Calculated properties

r2SCAN-L predicts that GaAl2CuIr4 (space group Fmm2) (remark: doubtful: it includes the strain energy of another functional's geometry) has an energy of mixing from Ir4CuGa3 and Ir4CuAl3 in the I4/mmm structure of 6.368 meV/atom.